Task: estimate the r2SCAN result for ordered BaMgSe₀.₅S₁.₅ (Pmm2) (-1% uniaxial strain along [001]).
Answer: longest Mg–neighbour distance in the first coordination sphere 2.575 Å and ⟨ε⊥⟩ 0.248 %

Task: estimate the HSE06 result for Mg₂GeO₄ (Imma).
Answer: longest Mg–neighbour distance in the first coordination sphere 2.124 Å

Task: estimate the r2SCAN result for ordered Mg₀.₅Zn₀.₅S (Pna2₁).
Answer: longest Mg–neighbour distance in the first coordination sphere 2.455 Å

Q: What does r2SCAN give for Mg2CdHgS2Se2 (Pmm2) (-1.5% biaxial strain in the (010) plane)?
A: The longest Mg–neighbour distance in the first coordination sphere is 2.557 Å and the (010) out-of-plane strain is 1.501 %.

Task: estimate the r2SCAN result for ordered Mg₀.₅Zn₀.₅O (C2/m) (-1% uniaxial strain along [010]).
Answer: longest Mg–neighbour distance in the first coordination sphere 2.121 Å and ⟨ε⊥⟩ 0.249 %

Task: estimate the r2SCAN result for Mg2ZnO3 (Immm) (-0.8% uniaxial strain along [001]).
Answer: longest Mg–neighbour distance in the first coordination sphere 2.117 Å and ⟨ε⊥⟩ 0.185 %

Q: What does r2SCAN give for MgCd2ZnSe4 (Pm) (at 1 GPa)?
A: The longest Mg–neighbour distance in the first coordination sphere is 2.605 Å and the volume change is -1.786 %.

Q: What does r2SCAN give for ordered Mg₀.₇₅Zn₀.₂₅O (Pmmm) (+1.2% biaxial strain in the (001) plane)?
A: The longest Mg–neighbour distance in the first coordination sphere is 2.132 Å and the (001) out-of-plane strain is -0.601 %.

Task: estimate the r2SCAN result for Mg2V2O7 (C2/m) (-1.5% biaxial strain in the (100) plane).
Answer: longest Mg–neighbour distance in the first coordination sphere 2.194 Å and (100) out-of-plane strain 1.815 %

Task: estimate the r2SCAN result for Mg3Hf2TiIr3Ga3 (Imm2).
Answer: longest Mg–neighbour distance in the first coordination sphere 3.360 Å

Task: estimate the HSE06 result for MgCd2SeSTe (Cm) (+1% biaxial strain in the (001) plane).
Answer: longest Mg–neighbour distance in the first coordination sphere 2.773 Å and (001) out-of-plane strain -1.182 %

Task: estimate the r2SCAN result for Ca₂MgPAs (Cmc2₁).
Answer: longest Mg–neighbour distance in the first coordination sphere 2.754 Å

Q: What does r2SCAN give for MgCd2Te3 (Cmc21) (-2.25% uniaxial strain along [001])?
A: The longest Mg–neighbour distance in the first coordination sphere is 2.792 Å and the ⟨ε⊥⟩ is 0.673 %.

Task: estimate the r2SCAN result for MgHfSiO₅ (Cc) (at 8 GPa).
Answer: longest Mg–neighbour distance in the first coordination sphere 2.090 Å and volume change -6.046 %

Task: estimate the r2SCAN result for ordered Mg₂Ta₀.₅Nb₀.₅N₃ (Cm) (+0.8% biaxial strain in the (100) plane).
Answer: longest Mg–neighbour distance in the first coordination sphere 2.154 Å and (100) out-of-plane strain -0.710 %

Q: What does r2SCAN give for Ca4MgTe5 (Immm) (+2% biaxial strain in the (001) plane)?
A: The longest Mg–neighbour distance in the first coordination sphere is 3.228 Å and the (001) out-of-plane strain is -1.181 %.